First-principles data

Calculations on the reaction RuCp2* + O* → Ru(cyclo[CCHCHCHCH])(Cp)* + OH* on Ru(0001) precovered with 5.0 O per nm² (1.59 nm² cell) with rev-vdW-DF2 (remark: this method missed its lab check on clean surfaces' barriers; only an estimate, as no saddle converged) yield an activation barrier with respect to the separately adsorbed reactants of 0.86 eV.